crystal; space group; theory; result
AuHf4C2P; P-6m2; PBEsol; "density of states N(E) averaged over approximately E_F ± 0.2 eV 0.411 states/eV per atom; Voigt–Reuss–Hill shear modulus 87.29 GPa; polycrystalline Young's modulus (Hill) 226.0 GPa; second-order elastic constant C11 296.8 GPa; second-order elastic constant C12 106.5 GPa; second-order elastic constant C13 131.7 GPa"
VTa2Ge6; C222; HSE06; density of states N(E) averaged over approximately E_F ± 0.2 eV 0.353 states/eV per atom